formula, space group, method, average volume per atom [Å³/atom]
FeAlO2(OH)2, "Fdd2, orthorhombic", r²SCAN+rVV10, 8
Li2TiTeO6, "R3, rhombohedral", r2SCAN, 10